DFT results

Crystal, Space group, Method, Magnetization M [μ_B/atom]
Fe2CuGe2, Pmma, DFT (r2SCAN), 0.00